Computed values

AlTi₂C (space group #160) by WC (remark: doubtful: it includes the strain energy of another functional's geometry) → ΔEf -0.8 eV atom⁻¹
Ga₄AlP₂BiSb₂ (space group #8) by PET-MAD-S 1.6 (machine-learned potential) → ΔEf -0.3 eV atom⁻¹
SnCdCa (space group #186) by rMS-RPBEl → ΔEf -0.5 eV atom⁻¹
ordered Ga₀.₅Al₀.₅Te₀.₁₂₅Se₀.₈₇₅ (space group #156) by LDA (remark: doubtful: it includes the strain energy of another functional's geometry) → ΔEf -0.6 eV atom⁻¹
ordered VMo₀.₅W₀.₅O₅ (space group #81) by r2SCAN+D3(BJ)-ATM (remark: not the ground state) → ΔEf -2.4 eV atom⁻¹
Al₂Se₂Te (space group #71) by PET-OMAD-S (machine-learned potential) → ΔEf -0.6 eV atom⁻¹
Cd₄BeSSe₄ (space group #44) by SCAN+rVV10 → ΔEf -0.7 eV atom⁻¹
AuPt₅ (space group #123) by LAK → ΔEf 0.0 eV atom⁻¹
HgPb₄Se₂Te₃ (space group #160) by LDA → ΔEf -0.3 eV atom⁻¹
Au2ZnSnTe4 (space group I-4) by HSE06 → ΔEf -0.3 eV atom⁻¹
SrBaSbF (space group #129) by r2SCAN → ΔEf -2.2 eV atom⁻¹
Ge₅C₃ (space group #8) by HSE06 → ΔEf 0.7 eV atom⁻¹
In₂AuPd₅ (space group #139) by HSE06 (remark: doubtful: it includes the strain energy of another functional's geometry) → ΔEf -0.6 eV atom⁻¹
ordered PbGe₀.₂₅Sn₀.₇₅ (space group #38) by rev-vdW-DF2 (remark: doubtful: it includes the strain energy of another functional's geometry) → ΔEf 0.2 eV atom⁻¹
InGa2P3 (space group Imm2) by PBEsol → ΔEf -0.3 eV atom⁻¹
ordered CsPbI₂.₅Br₀.₅ (space group #38) by r2SCAN+SOC → ΔEf -1.3 eV atom⁻¹
NaCsS (space group #166) by PBEsol → ΔEf -1.0 eV atom⁻¹
Al₂CuHf (space group #123) by PBEsol → ΔEf -0.4 eV atom⁻¹
VW₃ (space group #65) by HSE06 → ΔEf -0.1 eV atom⁻¹
AuZr₂ (space group #140) by r2SCAN+SOC (remark: doubtful: it includes the strain energy of another functional's geometry) → ΔEf -0.4 eV atom⁻¹
MnCaBr₄Cl₂ (space group #5) by r2SCAN+rVV10 → ΔEf -1.6 eV atom⁻¹
Hf3TiC4 (space group I4/mmm) by PBEsol → ΔEf -0.9 eV atom⁻¹
Ca₂K₃F₇ (space group #139) by r2SCAN+D3(BJ)-ATM → ΔEf -3.6 eV atom⁻¹
ordered Ag₂Te₀.₅Se₀.₅ (space group #4) by r2SCAN → ΔEf -0.1 eV atom⁻¹
MnSi (space group #221) by LDA → ΔEf -0.5 eV atom⁻¹ [measured: MnSi (P213): formation enthalpy = -58.8 kJ/mol (298 K)]
CaKI₃ (space group #63) by SCAN (remark: doubtful: it includes the strain energy of another functional's geometry) → ΔEf -1.9 eV atom⁻¹
A15-type V₃Ge by RPA@PBEsol (remark: doubtful: it includes the strain energy of another functional's geometry) → ΔEf -0.4 eV atom⁻¹ [measured: formation enthalpy = -141.2 kJ/mol (cubic, 298 K)]
Ga₂BaSe₂Te₂ (space group #66) by PBEsol → ΔEf -0.9 eV atom⁻¹
Ag₂Mg (space group #15) by r2SCAN → ΔEf -0.1 eV atom⁻¹
ordered SrGaAlTe₀.₅S₃.₅ (space group #8) by WC → ΔEf -1.3 eV atom⁻¹
Al₆VTi (space group #123) by PBEsol → ΔEf -0.3 eV atom⁻¹
Lu₂C₃N₆ (space group #167) by r2SCAN → ΔEf -1.0 eV atom⁻¹